Calculated properties

triclinic Li2Ag4P6O18·2H2O [P-1]
functional: r²SCAN shifted to the HSE06 gap
threshold energy for direct absorption of 1 per micrometer: 5.27 eV
computed offset of the absorption onset above the band gap: 0.98 eV
threshold energy for direct absorption of 10 per micrometer: 7.44 eV
direct absorption coefficient at 589 nm: 0.00 per μm
photovoltaic efficiency limit of a 0.5 μm film from direct optical transitions: 0.0 %

CsNaPuCl6 [P-31c]
functional: r²SCAN+rVV10 shifted to the HSE06 gap
threshold energy for direct absorption of 1 per micrometer: 3.06 eV
computed offset of the absorption onset above the band gap: 0.08 eV
threshold energy for direct absorption of 10 per micrometer: 4.17 eV
direct absorption coefficient at 589 nm: 0.00 per μm
photovoltaic efficiency limit of a 0.5 μm film from direct optical transitions: 1.6 %

tetragonal Na2CdTiO4 [I-4]
functional: r²SCAN shifted to the HSE06 gap
threshold energy for direct absorption of 1 per micrometer: 4.95 eV
computed offset of the absorption onset above the band gap: 0.60 eV
threshold energy for direct absorption of 10 per micrometer: 5.59 eV
direct absorption coefficient at 589 nm: 0.00 per μm
photovoltaic efficiency limit of a 0.5 μm film from direct optical transitions: 0.0 %

orthorhombic Rb2BeGeO4 [Fddd]
functional: r²SCAN shifted to the HSE06 gap
threshold energy for direct absorption of 1 per micrometer: 5.83 eV
computed offset of the absorption onset above the band gap: 0.42 eV
threshold energy for direct absorption of 10 per micrometer: 6.63 eV
direct absorption coefficient at 589 nm: 0.00 per μm
photovoltaic efficiency limit of a 0.5 μm film from direct optical transitions: 0.0 %

monoclinic KMn3AlO8 [Cm]
functional: r²SCAN+U shifted to the HSE06 gap
threshold energy for direct absorption of 1 per micrometer: 3.33 eV
computed offset of the absorption onset above the band gap: 0.02 eV
threshold energy for direct absorption of 10 per micrometer: 3.71 eV
direct absorption coefficient at 589 nm: 0.00 per μm
photovoltaic efficiency limit of a 0.5 μm film from direct optical transitions: 1.9 %

monoclinic KEuP4O12 [P2_1]
functional: r²SCAN shifted to the HSE06 gap
threshold energy for direct absorption of 1 per micrometer: 3.38 eV
computed offset of the absorption onset above the band gap: 0.01 eV
threshold energy for direct absorption of 10 per micrometer: 3.44 eV
direct absorption coefficient at 589 nm: 0.00 per μm
photovoltaic efficiency limit of a 0.5 μm film from direct optical transitions: 1.8 %

rhombohedral PbBi2NiO6 [R3]
functional: r²SCAN+U shifted to the HSE06 gap
threshold energy for direct absorption of 1 per micrometer: 3.16 eV
computed offset of the absorption onset above the band gap: 0.15 eV
threshold energy for direct absorption of 10 per micrometer: 3.35 eV
direct absorption coefficient at 589 nm: 0.00 per μm
photovoltaic efficiency limit of a 0.5 μm film from direct optical transitions: 3.0 %

monoclinic osmium trioxide difluoride [P2_1/c]
functional: r²SCAN+rVV10 shifted to the HSE06 gap
threshold energy for direct absorption of 1 per micrometer: 3.91 eV
computed offset of the absorption onset above the band gap: 0.13 eV
threshold energy for direct absorption of 10 per micrometer: 4.13 eV
direct absorption coefficient at 589 nm: 0.00 per μm
photovoltaic efficiency limit of a 0.5 μm film from direct optical transitions: 0.1 %